Computed values

Formula & Symmetry & System & Theory & Result & measured \\
\hline
Mg4Si & Pmmm & - & DFT-r2SCAN & average volume per atom 22.1 A^3/atom & - \\
NiTi2NbN5 & C2/m & - & DFT-HSE06 & calculated band gap 0.49 eV & - \\
ThGaSi & P6/mmm & - & DFT-r2SCAN & average volume per atom 21.4 A^3/atom & - \\
BiSc3O6 & P2/c & - & r²SCAN+rVV10 & net magnetic moment μ 0.00 μB per atom & - \\
cubic Cs2CuSbCl6 & - & - & HSEsol & calculated E_g (direct) 2.88 eV; calculated fundamental gap including spin–orbit effects 1.63 eV; density 4.03 g cm⁻³; energy relative to competing phases 26 meV/atom & Cs2CuSbCl6 (double perovskite, Fm-3m): optical gap = 1.5 eV (film, 298 K, direct, UV-Vis Tauc plot) \\
ZrGe7 & Cmcm & - & DFT-r2SCAN & average volume per atom 21.5 A^3/atom & - \\
MgZn2BeTe4 & I-4 & (102) facet & DFT-r2SCAN & surface energy 0.34 J/m2 & - \\
HgBH3Te & Pnma & - & DFT-HSE06 & calculated E_g (direct) 3.27 eV & - \\
Cr2GeO5 & P-1 & - & r²SCAN+U & calculated band gap 2.75 eV & - \\
Ca3MoO6 & R-3 & - & the RPA on the volume (on r²SCAN's orbitals) & equilibrium volume V_0 within the random phase approximation (RPA) 13.84 A^3/atom & - \\
Y2Be2ZrO7 & C2/c & - & DFT-r2SCAN & net magnetic moment μ 0.00 μB per atom & - \\
TlBaF5 & P212121 & - & G0W0 with the Bethe-Salpeter equation (from r²SCAN) & calculated E_g^opt (G0W0+BSE) 4.82 eV; lowest direct excitonic transition energy from G₀W₀ and the Bethe–Salpeter equation 4.82 eV; calculated electron–hole binding energy counted in the optical gap E_opt 0.77 eV & - \\